fluorinated (001)-oriented m-HfO2 slab with 7.6 bridge-bonded F atoms per nm², F atom (bonded to Hf of the surface) of reacted ClF3 (split into ClF2 (on O) and F (on Hf)), at a coverage of 0.95/nm² by r2SCAN ΔSCF on r2SCAN+rVV10 geometries (remark: not checked against measurements; one of several forms of this termination; the surface is metastable, as it has a lower form; other products may be lower) -> ΔBE F 1s vs. gaseous ClF3 reference averaged over 3 F atoms bonded to Cl -3.27 eV, ΔBE_i(F 1s) vs. gas-phase ClF3 (F bonded to Cl), mean over 3 such atoms -1.88 eV, core-hole screening (final-state) term of the F 1s shift relative to F bonded to Cl in gaseous ClF3, a 3-atom average -1.39 eV